Calculated properties

rev-vdW-DF2 predicts that the reaction TiCp2* → Ti(Cp)* + (Cp)* on Si/Ti-terminated Ti5Si3(0001) (remark: this method puts whole depositions too far uphill; the program warned about an electronic state) has a reaction energy with each species adsorbed separately of -0.21 eV.

r2SCAN+rVV10//rev-vdW-DF2 gives the reaction cyclo[CH2CH2CH2CHCHCH]* → chd* + H* on Si-terminated hexagonal MoSi2(10-11) (chd: 1,3-cyclohexadiene) (remark: not checked against measurements) a reaction energy with each species adsorbed separately of -0.28 eV.

RPBE//rev-vdW-DF2 predicts that the reaction Si3H8* → SiH3SiHSiH3* + H* on Si-terminated PtSi(011) (axes b < a < c) precovered with 3.8 CH3 per nm² (1.58 nm² cell) (remark: not checked against measurements) has a reaction energy with each species adsorbed separately of -1.18 eV.

r2SCAN+rVV10 gives the reaction Zn(CH3)2(g) → ZnCH3* + CH3* (dissociative adsorption) at two atoms of one trimer (bare As and bare As) on clean InAs(111)B-2×2 (1.92 nm² cell) (remark: not checked against measurements; other bonds change too) an E_rxn (product vs. separated reactants) of -0.33 eV.

optB88-vdW//rev-vdW-DF2 predicts that dissociation of adsorbed HCl into adsorbed Cl and H on Si-terminated TaSi₂(101̄2) precovered with 5.2 Cl per nm² (1.53 nm² cell) (remark: not checked against measurements) has a reaction energy with each species adsorbed separately of -1.24 eV.

HSE06-D3(BJ)//r2SCAN+rVV10 predicts that the reaction C2H5* + H* → C2H6(g) (recombinative desorption) at two top atoms that face each other across a trough (Ga-C2H5 and P-H) on otherwise clean GaP(110) (1.25 nm² cell) (remark: not checked against measurements) has a ΔE_rxn (to separated products) of -0.20 eV, a reaction energy with the products still adsorbed of -0.52 eV and a ΔE_des (gaseous product) of 0.32 eV.

optB88-vdW//rev-vdW-DF2 predicts that the reaction Ru(chd)(CO)* → Ru(CO)* + chd* on Al/Ru-terminated RuAl(110) (chd: 1,3-cyclohexadiene) (remark: this method puts whole depositions too far uphill) has a reaction energy with each species adsorbed separately of 0.63 eV.

RPBE//rev-vdW-DF2 predicts that HCHO(ads) → CH₂(ads) + O(ads) on Mo(110) at an I precoverage of 6.2 nm⁻² (1.12 nm² cell) (remark: not checked against measurements) has a reaction energy with each species adsorbed separately of -1.73 eV.